Calculated properties

1. Al0.47Si0.35Ti0.11Ba0.07Ox glass: r2SCAN+rVV10 (remark: a learned potential made the glass; this method failed its lab check; its conductivities tend to be low) κAF at 100 K 0.434 W m⁻¹ K⁻¹, κAF at 150 K 0.627 W m⁻¹ K⁻¹, κAF at 200 K 0.765 W m⁻¹ K⁻¹, κAF at 250 K 0.866 W m⁻¹ K⁻¹, κAF at 400 K 1.04 W m⁻¹ K⁻¹, κAF at 500 K 1.10 W m⁻¹ K⁻¹
2. Si-Mg-Y-O-N glass (cation ratio Si:Mg:Y = 85:10:5, N/(N+O) = 0.3): r2SCAN (remark: a learned potential made the glass) formation energy E_f -2.310 eV atom⁻¹
3. amorphous Zr36La26Si26Hf12 oxide: r2SCAN+rVV10 (remark: a learned potential made the glass) mean Born charge of Hf 4.94 e, mean Born charge of La 4.20 e, mean Born charge of O -2.33 e, mean Born charge of Si 3.44 e, mean Born charge of Zr 4.91 e
4. indium tin gallium oxide glass (In0.48Sn0.45Ga0.07O1.725): r2SCAN+rVV10 (remark: a learned potential made the glass) harmonic lattice specific heat CV at 100 K 0.161 J/g·K, harmonic lattice specific heat CV at 150 K 0.237 J/g·K, harmonic lattice specific heat CV at 200 K 0.296 J/g·K, harmonic lattice specific heat CV at 250 K 0.340 J/g·K, harmonic lattice specific heat CV at 300 K 0.371 J/g·K, harmonic lattice specific heat CV at 400 K 0.411 J/g·K